Ca₃Al₂N₄ (C2/c, monoclinic), point defect Vac_Al×, Al-rich / r²SCAN / formation energy of the unrelaxed defect: 8.57 eV / change in net magnetic moment: 3 μ_B
InSb(P₂O₇)₂ (Pna2₁, orthorhombic), point defect Vac_O×, site 4a at 0.24 0.33 0.5, O-rich / r²SCAN / formation energy of the unrelaxed defect: 4.78 eV / change in net magnetic moment: 0.0 μ_B